First-principles data

We ran dielectric-dependent PBE0 on amorphous La0.7Ca0.3O1.35 on 4H-SiC (remark: a learned potential made the glass) and found that its computed insulator gap is 4.938 eV.